YZnSn in P63/mmc, #194 | GGA-PBEsol | density of states within about 0.2 eV of the Fermi level: 0.453 states/eV per atom
HfTaSeTe3 in Pm, -2% biaxial strain in the (001) plane | r2SCAN+rVV10 | density of states within about 0.2 eV of the Fermi level: 0.433 states/eV per atom | energy relative to the unstrained cell: 8.168 meV/atom | mean in-plane stress, positive in tension: -2.494 GPa